DFT results

| formula | space group | functional | elastic constant C$_{33}$ [GPa] | elastic constant C$_{44}$ [GPa] | elastic constant C$_{66}$ [GPa] | experiment |
|---|---|---|---|---|---|---|
| rhombohedral germanium telluride | - | vdW-DF-cx | 51.3 | 40.1 | 42.3 | - |
| C15 MgCu$_{2}$ | - | revPBE | 123 | 43.2 | 43.2 | C44 = 42.3 GPa |
| body-centered cubic rubidium | - | optB86b-vdW | 3.5 | 2.2 | 2.2 | C44 = 1.64 GPa (single crystal, 298 K) |
| antifluorite Mg2Sn | Fm-3m | MS2 | 79.0 | 34.9 | 34.9 | C44 = 36.6 GPa (300 K) |